Computed values

According to DD-PBE0 on HSE06 geometries, a La dopant on a Zr site neighboring a Cl dopant on an O site in monoclinic zirconium dioxide (charge +1, spin 1/2, on the O site with 3 Zr at a mean 2.09 Å, about C1 symmetry, nucleus: Zr with 6 O at 2.03 to 2.32 Å and 1 Cl at 2.49 Å, 2.32 Å from the atom with the most spin) (remark: this charge is never the stable one) has a quadrupole coupling eQVzz/h of ⁹¹Zr of 62.9 MHz and a net spin on the atom (in its Voronoi cell) of -0.008 electrons.